First-principles data

formula & symmetry & case & theory & remark & result \\
\hline
NbVMo2 & Fm-3m & (110) surface, 4.4 Å film & PBEsol & - & E_surf 2.83 J m-2 \\
A15 Ta3Au & Pm-3n & Ir substituting for Au, 1 in 8 & HSE12s & - & N(E) within ~0.4 eV of E_F 0.867 states/eV per atom \\
Cd2HgO3 & Imm2 & (010) surface, 16.2 Å film & HISS+SOC & doubtful: it includes the strain energy of another functional's geometry & E_surf 0.83 J m-2 \\
ScInN2 & Pmc21 & - & PET-OMAD-S (machine-learned potential) & without LO-TO splitting & highest optical phonon frequency at Γ 597 cm⁻¹ \\